Computed values

Mo<sub>3</sub>SSe<sub>4</sub>Te [Cm] by GFN1-xTB (tight binding) (remark: doubtful: it relaxed to a cell whose proportions differ from the given one's by over 8%) → m<sub>e</sub>* 1.21 mₑ
ScSeF [C2/m], (001) in-plane biaxial strain of +2.25%, no out-of-plane cell relaxation by HSE06+D3 → theoretical E<sub>gap</sub> 2.78 eV